Simulation summary

At the optB88-vdW level, TaSiC2 (P-4m2) shows a theoretical band-gap energy of 0.00 eV.